According to r²SCAN0, Y3LaO8 in No. 8 has a calculated energy gap of 5.60 eV. At the GGA-PBEsol level, ordered Sr0.5Ca0.5SnN2 in No. 99 (remark: without LO-TO splitting) shows a maximum zone-center phonon frequency (no LO-TO splitting) of 697 cm^-1.